Q: What does r2SCAN+rVV10 give for an N atom (bonded to 2 H, and to Ti of the surface) of intact adsorbed NH2 on TiN(111) with a full NH adlayer extending the nitrogen sublattice (areal coverage of 1.08 per square nanometer) (remark: an idealized termination; at best metastable, as a reacted form is lower; a bond of the surface opens)?
A: The bond distance R(N–H) is 1.01 angstrom, the r(N_ads–Ti_surf) is 1.92 angstrom and the Δz above the uppermost heavy atom of the adsorbate-free surface is 2.6 angstrom.

Task: estimate the r2SCAN molecular dynamics result for one impact of a neutral 50 eV Ar atom on OH-covered α-Al<sub>2</sub>O<sub>3</sub>(0001), 15.3 bridging OH per nm² (straight down the normal, aimed 1.44 Å off the H atom sitting 0.8 Å above the top and 0.95 Å off the O atom at the top, slab at 0 K, depth measured downward from the host's highest atom, negative above) (remark: the total energy wasn't well conserved; one trajectory, not a mean).
Answer: kinetic energy of the substrate at t = 301 fs 11.08 eV and kinetic energy of the substrate at t = 423.5 fs 9.15 eV

Task: estimate the PBEsol ΔSCF on r2SCAN+rVV10 geometries result for a C atom (in C10H14CuO4; bonded to 3 H and C; one of 4 alike) of the adsorbed product of the step Cu(acac)2 → Cu(acac)* + acac* on pristine copper (111) substrate (areal coverage of 1.14 per square nanometer) (remark: its lab check passed, but had no case like this; the product may have lower forms; the hole is probably overscreened in this small cell).
Answer: E<sub>B</sub>(C 1s) (E<sub>F</sub> = 0, calibrated to one experimental line) 284.78 eV

Task: estimate the HSE06 on r2SCAN geometries result for an O atom (neighbours Ga at 1.86 Å (which has 4 O), Ga at 1.90 Å (3 O), Zn at 1.99 Å (4 O); 3.15 Å from the defect) at an O vacancy with one H 2.6 Å away (charge -1; as H on metal; the missing O was bonded to 1 In, 1 Ga and 2 Zn; the metals nearest to the vacant site are Ga at 1.6 Å, In at 1.7 Å, Zn at 2.2 Å, Zn at 2.3 Å and Zn at 3.6 Å) in amorphous In-Ga-Zn oxide (In:Ga:Zn = 2:1:1) (remark: such values missed their lab check; a learned potential made the glass; metals trap two of the electrons, and in HSE06 such forms are almost never as stable as charge +1).
Answer: ¹⁷O quadrupole coupling C_Q (eQV_zz/h) 5.15 MHz and quadrupolar asymmetry parameter η<sub>Q</sub> 0.31

Task: estimate the HISS result for a complex of a sulfur substitutional on nitrogen and an oxygen substitutional on nitrogen in wurtzite gallium(III) nitride [P6<sub>3</sub>mc, #186] (overall spin moment 1 μB when the defect charge is +1, 0 μB when it is 0) (remark: one charge is never the lowest (negative U); the pair isn't bound at some charges; one vibration describes it poorly; such barriers missed their lab check, and real ones can be far lower).
Answer: classical thermal barrier for electron capture from the 1D configuration-coordinate model, starting charge state +1 0.08 eV, Marcus electron-capture barrier, q = +1 0.05 eV, classical hole capture barrier at charge 0 from the configuration coordinate diagram 1.35 eV and non-radiative hole-capture barrier by Marcus theory, starting from charge state 0 0.86 eV

Task: estimate the harmonic transition-state theory on optB88-vdW//rev-vdW-DF2 result for Ru(C2H5)Cp(CO)2* → Ru(C2H4)Cp(CO)2* + H* on Ru(0001) precovered with 3.1 C<sub>2</sub>H<sub>5</sub> per nm² (surface cell area 1.59 nm²) (remark: the same calculation in rev-vdW-DF2 missed its lab check on clean surfaces' barriers; the barrier may be too high, as the path starts above the reactants' lowest state; any barrier to entering the layer is left out; may be too fast, as any rise to the separated fragments isn't counted).
Answer: log10 of the reactive uptake coefficient at 300 °C, excluding site blocking by the layer 0.0

Q: What does HSE06 ΔSCF on r2SCAN geometries give for a technetium substitutional on silicon in 4H-silicon carbide (4H polytype, charge -1, on the Si site with 4 C at 1.89 to 1.90 Å, atom: Si with 4 C at 1.83 to 1.90 Å, 3.1 Å from the defect) (remark: such values missed their lab check; the frozen core may make Si's shifts 10 to 20% too large)?
A: The Si 2p XPS chemical shift vs. the equivalent site in the defect-free crystal is -0.59 eV and the Si 2p core-level binding energy shift relative to the average over Si sites in the perfect crystal is -0.61 eV.

Q: What does r2SCAN+rVV10 give for an O atom (in C6MoO6; bonded to C; one of 2 alike) of reacted Mo(CO)6 (split into C5MoO5 (on Ta) and CO (on Ta)) on bare θ-TaN(0001), ending in Ta (areal coverage of 1.12 per square nanometer) (remark: the surface is metastable, as it has a lower form; other products may be lower)?
A: The bond distance R(O–C) is 1.14 angstrom and the Δz above the uppermost heavy atom of the adsorbate-free surface is 4.3 angstrom.

Task: estimate the TASK on r2SCAN geometries result for cubic BN (F-43m) with Ge/(Ge+N) = 1.56% (1.3×10²¹ cm⁻³) (neutral dopants in a periodic supercell, lattice constants fixed at the undoped r2SCAN values, 3m site symmetry, without SOC) (remark: not checked against measurements; another form is close in energy, and other methods may prefer it).
Answer: ratio of doped to undoped valence-band velocity, folding-corrected, at the level for one hole per dopant 0.85, retained unfolding weight (valence band, at the level for 1 hole per dopant) 83 %, percentage of valence-band character on Ge at the hole Fermi level for one hole per dopant 1.1 % and pristine-crystal projected weight of the VB on the substituted atom at the level one hole per dopant would reach 1.3 %

Task: estimate the r2SCAN ΔSCF result for Li on Al's site next to Ti on Al's site in wurtzite AlN [P63mc] (charge -1, atom: N with 1 Ti at 1.83 Å, 2 Al at 1.86 Å and 1 Li at 2.12 Å, 1.8 Å from the defect) (remark: such values missed their lab check).
Answer: ΔBE(N 1s) vs. defect-free bulk -0.90 eV, initial-state component of the nitrogen 1s XPS chemical shift, referenced to the defect-free host -0.48 eV and final-state term of the N 1s CLS (referenced to the defect-free bulk) -0.42 eV

Q: What does optB88-vdW//rev-vdW-DF2 give for the reaction H2* → 2 H* on Si-terminated tetragonal WSi2(112) precovered with 12.1 Si per nm² (1.24 nm² cell) (remark: the same calculation in rev-vdW-DF2 missed its lab check on clean surfaces' barriers; the surface itself rearranges)?
A: The activation energy (E<sub>a</sub>) relative to the adsorbed reactant state is 0.99 eV, the reverse E<sub>a</sub> relative to isolated adsorbed products is 1.47 eV, the E<sub>TS</sub> relative to the gas-phase reactant is 0.91 eV and the transition-state energy relative to that on the clean surface, both referenced to the gas phase is 0.27 eV.

Task: estimate the HSE06 on r2SCAN geometries result for an O atom (bonded to 1 In and 3 Zn; 3.30 Å from the defect) at interstitial H (charge -1; as a hydroxyl; nearest metals Zn at 2.5 Å, In at 2.5 Å, Zn at 2.5 Å, In at 2.6 Å and Zn at 2.6 Å) in a-InGaZnO<sub>4</sub> (cooling rate 3 K/ps) (remark: such values missed their lab check; a learned potential made the glass; it may ionize in a larger cell; metals trap two of the electrons, and in HSE06 such forms are almost never as stable as charge +1; includes a lasting rearrangement of the glass).
Answer: ¹⁷O quadrupole coupling C_Q (eQV_zz/h) 4.38 MHz

Q: What does DFT (r2SCAN) give for a V_O–2H complex near the Al<sub>2</sub>O<sub>3</sub>/4H-SiC(0001) interface (0.8 Å into a-Al<sub>2</sub>O<sub>3</sub> from interface 1 (a-Al<sub>2</sub>O<sub>3</sub> on Si-face (0001) 4H-SiC)) (remark: one site in one model; this method missed its lab check)?
A: The O-H bond length, charge state +2 is 0.981 angstrom, the oxygen–hydrogen harmonic stretching wavenumber, charge state +2 is 3448 1/cm, the anharmonic O-H stretch LVM frequency, charge state +2 is 3196 1/cm, the harmonic ω(O-D) at charge state +2 is 2510 1/cm and the anharmonic O-deuterium stretching vibrational frequency in the +2 charge state is 2377 1/cm.

Q: What does DFT-PBEsol give for antipolar orthorhombic (Pbca) HfO2 with Gd on 6.25% of the cation sites and compensating vacancies on 1.56% of the O sites (clamped to the polar phase's (111) plane at +1% biaxial strain, in its own lowest orientation, one quasi-random Hf30Gd2O63 cell) (remark: not checked against measurements)?
A: The smallest of the three pseudocubic lattice parameters is 5.067 angstrom, the intermediate pseudocubic lattice parameter is 5.091 angstrom and the longest pseudocubic lattice parameter is 5.246 angstrom.

Q: What does DFT (r2SCAN) give for a Ga atom (bonded to 4 O; 3.66 Å from the defect) at an O vacancy holding one H (charge +1; as H on metal; the missing O was bonded to 3 Ga; nearest metals Ga at 1.8 Å, Ga at 2.1 Å, Ga at 2.9 Å, Ga at 3.1 Å and Ga at 3.7 Å) in amorphous Ga-Zn-O with Ga:Zn = 5:1 (remark: such values missed their lab check; a learned potential made the glass; includes a lasting rearrangement of the glass)?
A: The ⁷¹Ga C_Q is 7.8 MHz and the quadrupolar asymmetry parameter η<sub>Q</sub> is 0.25.

Task: estimate the r2SCAN ΔSCF on r2SCAN+rVV10 geometries result for an S atom (bonded to H and C, and to Ti of the surface) of intact adsorbed MeSH on bare anatase TiO2(101) (coverage 0.86 per nm²) (remark: its lab check passed, but had no case like this).
Answer: S 2p3/2 core ionization energy (relative to the vacuum level of the surface with no adsorbate, calibrated using one experimental peak) 169.25 eV